Calculated properties

Q: What does DFT-r2SCAN give for P4ON6 (Pnnm)?
A: The electron Frohlich coupling is 1.55, the electron polaron binding is 178 meV, the electron polaron mass is 0.92 m_e and the mean longitudinal polar phonon is 113 meV.